DD-PBE0 on HSE06 geometries gives O on N's site next to Ti on Al's site in wurtzite AlN (space group P63mc) (charge 0, spin 1, about Cs symmetry, nucleus: Ti with 3 N at 2.06 to 2.14 Å and 1 O at 2.16 Å, part of the defect and with the most spin) (remark: transition-metal guests' couplings missed their lab check; much of the isotropic part may be the PAW potential's error; the orbital term is left out, and may be large) an isotropic HFCC of titanium-47 of 32.7 MHz.
optB88-vdW//rev-vdW-DF2 predicts that the reaction WCl* → W* + Cl* on Si-terminated tetragonal WSi2(112) precovered with 14.5 O per nm² (1.24 nm² cell) (remark: this method puts whole depositions too far uphill; the surface itself rearranges; the layer rearranges into a higher form than its reference, and a lower one may exist; an adsorbed state may be short-lived; the layer has a lower arrangement that the search missed; may include a further rebuilding of the surface) has a reaction energy E$_{rxn}$, non-interacting separate adsorbates of -1.01 eV.
GGA-PBEsol predicts that the band of the symmetric stretch of H bonded to Mo and Si (mixed with the antisymmetric stretch of H bonded to Mo and Si; 2 modes per cell) at the reacting site after the step SiH4 → SiH3* + H* on pristine Mo(110) slab (1.1 nm² cell) (remark: such values missed their lab check in r2SCAN+rVV10; the product may have lower forms) has an ω$_{harm}$ (intensity-weighted mean) of 1533 cm-1.
HSE06 hybrid DFT gives an O vacancy with added NH near the interface of amorphous HfO2 on amorphous InGaZn4O7 (0.6 Å into the amorphous InGaZn4O7 from interface 1) (remark: one site in one model; the glass itself may hold the carrier; the passivant doesn't stay bonded at the defect; includes a wider rearrangement of the stack; an unsure charge correction; its depth differs with its charge; this method missed its lab check) a defect level (+6/0) above E$_V$ of a-InGaZn$_4$O$_7$ of 1.83 eV.
optB88-vdW//rev-vdW-DF2 gives the reaction Co(CO)$_3$(NO)* → Co(CO)$_3$* + NO* on Al/Co-terminated CoAl(110) precovered with 3.3 C$_2$H$_5$ per nm² (0.91 nm² cell) (remark: the same calculation in rev-vdW-DF2 missed its lab check on clean surfaces' barriers; the barrier may be too high, as the path starts above the reactants' lowest state; the program warned about an electronic state) an activation energy from the adsorbed reactant of 0.94 eV and a transition-state level on the energy profile, with the gas-phase reactant as zero of -2.35 eV.
RPBE//rev-vdW-DF2 predicts that the reaction Ir(EtCp)(chd)* → Ir(cyclo[C(CHCH3)CHCHCHCH])(chd)* + H* on Ir(111) precovered with 5.6 CO per nm² (1.61 nm² cell, chd: 1,3-cyclohexadiene) (remark: any barrier to entering the layer is left out) has a transition-state level on the energy profile, with the gas-phase reactant as zero of 2.00 eV.
rev-vdW-DF2//r2SCAN+rVV10 gives the etch step (*Ge)GeH2Cl → *GeH + GeHCl(g) (GeHCl leaving) on Ge(111), with one H on each top Ge atom (1.25 nm² cell) (remark: r2SCAN+rVV10 missed its lab check on barriers; the products lie above the transition state; the saddle covers only part of the step) an activation energy barrier of 1.38 eV and an effective barrier (largest energy rise from an earlier to a later state along the pathway, including desorption) of 1.58 eV.
RPBE//r2SCAN+rVV10 gives the etch step ClF3(g) → ClF2 (on 1 O) + F (on 1 Zr) (ClF3 breaking its Cl-F bond) on bare monoclinic ZrO2(-111) (1.33 nm² cell) (remark: not checked against measurements) a reaction energy ΔE$_r$ (product relative to isolated reactants) of -0.78 eV and a ΔE of the same dissociation, separated reactants to lowest-energy product found, bonding not necessarily as in the equation of -1.92 eV.
r2SCAN meta-GGA gives a Rh interstitial ($\mathrm{Rh_{i}}$) in zincblende AsGa (net spin 1 μB at charge 0 and 0 μB at charge -1) (remark: one vibration describes it poorly; such values missed their lab check) a dimensionless Huang–Rhys coupling constant S for the defect relaxing in charge state 0 from its charge -1 geometry of 32, an effective phonon energy at charge 0, 0/-1 configuration coordinate of 8 meV, a dimensionless Huang–Rhys coupling constant S for the defect relaxing in charge state -1 from its charge 0 geometry of 44 and an effective phonon energy at charge -1, 0/-1 configuration coordinate of 9 meV.
r2SCAN+rVV10 predicts that a shorted capacitor of tetragonal (P4mm) PbTiO3 (001) between Fe(001) electrodes (17 cation planes thick, ending in PbO, bcc Fe strained to fit the film, abrupt single-domain model, planes counted from the interface that the polarization points away from) (remark: not checked against measurements) has a g(E$_F$) for cation layer 1 of 0.024 per eV per cation, a g(E$_F$) for cation layer 2 of 0.011 per eV per cation, a g(E$_F$) for cation layer 3 of 0.00049 per eV per cation, a g(E$_F$) for cation layer 4 of 0.00033 per eV per cation, a g(E$_F$) for cation layer 5 of 1.4e-05 per eV per cation and a g(E$_F$) for cation layer 6 of 1.6e-05 per eV per cation.
rev-vdW-DF2 predicts that MoCl$_5$(ads) → MoCl$_4$(ads) + Cl(ads) on Si-terminated Mo$_3$Si(110) at an Cl precoverage of 7.4 nm⁻² (1.35 nm² cell) (remark: this method missed its lab check on clean surfaces' barriers; the layer rearranges into a higher form than its reference, and a lower one may exist; it binds differently on the clean surface) has a ΔΔE_TS (covered − clean, each vs. gas phase) of 3.39 eV.
PBE0-D3(BJ) on r2SCAN+rVV10 geometries predicts that the reaction Si-N + HBr → Si-Br + H-N of one molecule with one Si-N bond in silicon-rich amorphous SiN:H containing 13 at.% hydrogen (modeled as Si$_{52}$N$_{56}$H$_{16}$) (at one 1.74 Å bond picked for a low transition state and for a low product, with the attacked Si bonded to 2 N and 2 Si, and the leaving N to 1 H and 2 Si at angles of 113° and 138° to the bond) (remark: the glass is a bond-switching model; the attacked bond doesn't fully break) has a calculated transition-state band gap at Γ of 4.11 eV and a calculated zone-center band gap of the reacted supercell of 3.81 eV.
rev-vdW-DF2//r2SCAN+rVV10 gives the reaction O-La(C5H5)2* + H2O → O-La(C5H5)(OH)* + CpH (co-reactant's ligand exchange; following O-H* + LaCp3 → O-La(C5H5)2* + CpH; the grafted La is bonded to one O and two OH of the surface) on hydroxylated hexagonal La$_2$O$_3$(0001) surface with 10.0 OH/nm² (1.20 nm² cell) (remark: not checked against measurements; the reference surface relaxed to a lower form; the surface rearranged as it relaxed) an adsorption energy prior to reaction, negative for binding of -0.91 eV, a reaction energy with both reactants and products at infinite separation of 0.08 eV, a ΔE$_{rxn}$ from the separated reactants to the adsorbed products, prior to desorption of -0.42 eV and an energy of desorption of the gaseous product of 0.50 eV.
LAK on r2SCAN geometries gives an O atom (bonded to 2 In and 1 Ga; 3.12 Å from the defect) at an O vacancy (charge 0; the missing O was bonded to 3 In and 1 Ga; nearest metals In at 2.0 Å, In at 2.1 Å, In at 2.1 Å, Ga at 2.3 Å and Ga at 4.0 Å) in amorphous In-Ga oxide (In:Ga = 2:1) (remark: such values missed their lab check; a learned potential made the glass; it may ionize in a larger cell) a ¹⁷O quadrupole coupling C_Q (eQV_zz/h) of 3.95 MHz.
HISS gives an O vacancy with extra H and F, near the a-SiO$_2$/a-InGaZnO$_4$ interface (0.3 Å into the amorphous SiO2 from interface 1) (remark: one site in one model; a nearby site is lower; a lower state of another sort isn't counted; not checked against measurements) an energy released on binding free H and F atoms, with the system held at charge +2 throughout of 9.03 eV, an E$_{bind}$ (free H and F atom reference, >0 = bound), E$_F$ = E$_{VBM}$ of amorphous InGaZnO$_4$ of 9.03 eV and an energy to remove one H and one F atom to the free-atom limit, Fermi level at the a-InGaZnO$_4$ midgap of 9.03 eV.
r2SCAN+rVV10 predicts that the band of the umbrella of CH3 bonded to Pt (the lower in wavenumber of 2 such; 2 modes per cell) at the reacting site after the step Pt(MeCp)Me3 → C9H15Pt* + H* (Pt(MeCp)Me3 dissociates at a C-H bond of the ring's methyl) on Ru(0001), with a quarter layer of O in hcp hollows (2×2) (1.0 nm² cell) (remark: not checked against measurements; the product may have lower forms) has an absolute IR intensity A per cell (E-field perpendicular to the surface) of 3.8 km/mol.
HSE06 hybrid DFT gives Nb on Hf's site next to interstitial N in monoclinic HfO2 (space group P21/c) (charge -1, spin 1/2, about C1 symmetry, nucleus: O with 3 Hf at 2.14 to 2.24 Å and 1 Nb at 2.23 Å, 2.23 Å from the atom with the most spin) (remark: this charge is never the stable one) a principal component of A(¹⁷O) with the smallest absolute value of 2.98 MHz, a ¹⁷O principal hyperfine coupling constant (middle by magnitude) of 4.43 MHz, an oxygen-17 hyperfine interaction tensor eigenvalue farthest from zero of -8.45 MHz and a core-polarization contribution to the ¹⁷O isotropic hyperfine coupling constant of 1.94 MHz.
LAK with a full core hole on r2SCAN geometries predicts that an O atom (neighbours Ga at 1.85 Å (which has 4 O), Ga at 1.88 Å (5 O), In at 2.21 Å (5 O); 3.9 Å from the defect) at an O vacancy (charge +2; the missing O was bonded to 2 In and 1 Ga; nearest metals In at 2.1 Å, In at 2.7 Å, Ga at 3.0 Å, Ga at 3.0 Å and Ga at 3.2 Å) in In-Ga-O in the amorphous phase (In:Ga at. ratio 1:1) (remark: such values missed their lab check; a learned potential made the glass; includes a lasting rearrangement of the glass) has a chemical shift of the O K absorption edge onset vs. the same atom with the defect absent of 0.12 eV and a shift of the intensity-weighted mean energy of the O K-edge absorption vs. the same atom with the defect absent of 0.27 eV.
HSE06 hybrid DFT gives a Mn substitutional on Ga next to a missing Ga atom (MnGa–VGa) in hexagonal GaN (charge +1, spin 2, about C1 symmetry, nucleus: Mn with 4 N at 1.68 to 1.86 Å, part of the defect and with the most spin) (remark: transition-metal guests' couplings missed their lab check; a state with opposed spins is lower; the ground state is unsure; the orbital term is left out, and may be large) an A$_{iso}$(⁵⁵Mn) of -39.6 MHz and a ⁵⁵Mn anisotropic hyperfine coupling b (A∥ = a + 2b) of -18.4 MHz.
r2SCAN+rVV10 on rev-vdW-DF2 geometries gives an ordered monolayer of the carboxylic acid C13H10O2 (R-COOH → RCOO* + ½ H2, R = biphenyl-4-yl) on pristine (110) facet of Ta (3.72 molecules per nm², 2 per cell) (remark: not checked against measurements) a bare-substrate work function of 5.01 eV.
HSE06 hybrid DFT predicts that a Ni substitutional on Zn (NiZn) in wurtzite OZn (charge 0, spin 1, about Cs symmetry, nucleus: O with 4 Zn at 1.97 to 1.98 Å, 4.97 Å from the atom with the most spin, mean of 2 alike) has a principal component of A(¹⁷O) with the smallest absolute value of -0.37 MHz, a ¹⁷O principal hyperfine coupling constant (middle by magnitude) of -0.38 MHz, an oxygen-17 hyperfine interaction tensor eigenvalue farthest from zero of -0.99 MHz and a core-polarization contribution to the ¹⁷O isotropic hyperfine coupling constant of 0.10 MHz.
GGA-PBEsol gives zinc blende GaN co-doped with 25% Sr and 25% Ti on the cation sites (stress-free, one quasi-random Ga24Sr12Ti12N48 cell) (remark: not checked against measurements) a unit-cell parameter a of 4.771 Å.
r2SCAN+rVV10 on r2SCAN geometries predicts that an extra Ge atom in phosphosilicate glass with one P to eight Si (charge +3, Fermi level at mid-gap, mean over cells' lowest sites) (remark: not checked against measurements; the glass is a bond-switching model) has an incorporation energy with respect to bulk Ge of 6.87 eV and a solution energy with a gas-phase Ge atom as reference of 2.81 eV.
rev-vdW-DF2 gives the reaction Ni(Me-amd)2* → Ni(Me-amd)* + Me-amd* on Al/Ni-terminated NiAl(110) precovered with 7.3 CH3 per nm² (1.64 nm² cell, Me-amd: N,N'-dimethylacetamidinate) a stretched Ni-N bond length in the TS geometry (bond breaking) of 2.36 Å, an imaginary frequency of the transition state (magnitude, rigid slab) of 44 cm-1, a transition-state net Bader charge of the adsorbate of -0.94 e and a ZPE(TS) − ZPE(reactant state) of -0.11 eV.
RPBE//r2SCAN+rVV10 gives the etch step *OH + *OH → *O + H2O(g) (H2O forming from OH and a neighbouring OH; once the site has reacted with 2 HCl) on clean RuO$_2$(110) slab (1.18 nm² cell) (remark: not checked against measurements; its electronic state is in doubt; r2SCAN+rVV10's magnetism here may be an artefact; the initial surface may have a lower form) a forward activation energy of 1.87 eV and a reverse barrier height referenced to the adsorbed products of 1.06 eV.
LDA on r2SCAN+rVV10 geometries gives a free-standing (101) film of 6 cation layers cut from tetragonal (P42/nmc) ZrO2 (indexed on a 3.6 × 3.6 × 5.2 Å cell, with 2 H2O taken up on each face, doped with 1 Al for Zr and 1 interstitial H per 45 Å² cell, dopants in the outermost cation layer) (remark: the same calculation in r2SCAN+rVV10 missed its lab check; the doped film is only metastable with the dopants in the middle) a dopant segregation energy referenced to the central layers of the film (negative values favour segregation) of -2.082 eV per Al.
r2SCAN meta-GGA predicts that a Ga atom (bonded to 4 O; 3.79 Å from the defect) at an O vacancy holding two H (charge +2; as one H on metal and a hydroxyl; the missing O was bonded to 2 Ga and 1 Zn; nearest metals Ga at 1.9 Å, Ga at 1.9 Å, Ga at 3.5 Å, Zn at 3.8 Å and Ga at 3.8 Å) in amorphous Ga-Zn oxide (Ga:Zn = 1:1) (remark: not checked against measurements; a learned potential made the glass; includes a lasting rearrangement of the glass; without the cell's charged background, about 0.2 eV higher per unit of positive charge; with the core hole its sign may differ) has an initial-state contribution to the Ga 1s binding energy shift from the average over Ga atoms in the defect-free film of -0.12 eV and an initial-state Ga 1s core-level binding energy shift relative to the same atom in the defect-free structure of -0.22 eV.
PBE0-D3(BJ)/SMD//B3LYP-D4 predicts that the H$_3$PO$_4$-assisted hydrolysis of the Si–N bond of SiF$_2$-NH in the SiF$_2$NH(SiH$_2$NH) ring (a silicon nitride cluster model) in aqueous solution (3 further explicit waters, etchant at 1 mol/L, associative path) (remark: this method missed its lab check; the change with temperature is unreliable; another path, with a much lower barrier, may be taken instead; ωB97M-V's Si-N barriers are far below those from measured etch rates) has a log10 of the Eyring rate constant per bond (s⁻¹) at 80 °C and 1 M etchant of 4.9 and a log10 of the Eyring rate constant per bond (s⁻¹) at 160 °C and 1 M etchant of 6.1.
a mean-field microkinetic model on r2SCAN+rVV10//rev-vdW-DF2 (worse than guessing on published processes) gives thermal ALD of CoSi2 on Co/Si-terminated CoSi2(110) from Co(Me-amd)2, then SiH3CH3 (doses: 10 Pa for 2 s then 100 Pa for 10 s, with 5 s purges, Me-amd: N,N'-dimethylacetamidinate) (remark: this model missed its lab check; the model has no sink for the precursor's carbon, so any that stays limits growth; the precursor may be bound too weakly, as this method favours another spin; no growth of CoSi2, with solid C favoured; that may be false, as this functional puts deposition too far uphill) a net Co GPC at 100 °C of 0.00 atoms/nm², a net Si GPC at 100 °C of 0.00 atoms/nm², a net Co GPC at 200 °C of 0.00 atoms/nm², a net Si GPC at 200 °C of 0.00 atoms/nm², a net Co GPC at 300 °C of 0.00 atoms/nm² and a net Si GPC at 300 °C of 0.00 atoms/nm².
GGA-PBEsol predicts that Cu on the W site at the coincidence interface between tetragonal WSi$_2$(110) and N-terminated TiN(111) (one solute atom per 0.71 nm², matched at 4:9 surface cells, rotated by 0.2°, TiN strained by 1.2% and 0.4%) (remark: the same calculation in r2SCAN missed its lab check; an idealized interface, with no sites tried inside the TiN; the fracture surfaces are metastable) has an effect of solute on work of separation, per solute atom, Rice-Wang (positive = cohesion-enhancing, negative = embrittling), TiN-side fracture surface carrying the solute of -1.86 eV.
r2SCAN+rVV10 gives one Cd atom on defect-free freestanding single-layer 1T-PtS$_2$ (remark: not checked against measurements; the highest hop lies on one face, not in the crossing) a penetration barrier through the sheet from the landing site of 2.95 eV.
HSE06 hybrid DFT gives an O vacancy with added F near the interface of Al2O3 on GaN(0001) (1.1 Å into the amorphous Al2O3 from interface 2, the N face, (000-1), of GaN against Al2O3) (remark: one site in one model; shallow levels aren't counted) a charge state stable throughout the band gap of GaN of 1 e.